Computed values

crystal & space group & case & method & result \\
\hline
BaPbO3 & Imma & started as C2/m & r²SCAN & calculated band gap 0.39 eV \\
FeBi₂Se₄ & - & 2D sheet, ε_biax = +3% in plane & DFT-LDA & spin polarisation near the Fermi level -71.25 %; largest spin moment on one atom 3.172 μB; energy relative to the unstrained cell 12.40 meV/atom; mean in-plane stress, positive in tension 3.281 N/m \\
orthorhombic Sr₂ZrHfO₆ & Amm2, #38 & - & GGA-PBE & calculated smallest direct gap 3.905 eV \\
monoclinic Ta₇NbC₂N₂ & Pm, #6 & - & MACE-MPA-0 (machine-learned potential) & volume 13.6 Å³/atom \\